DFT results

Task: estimate the r2SCAN meta-GGA result for Li3SbO4 (C2/m).
Answer: formation energy -2.0 eV per atom

Task: estimate the r2SCAN meta-GGA result for KAu5 (P6/mmm).
Answer: net magnetic moment 0.0 μB per atom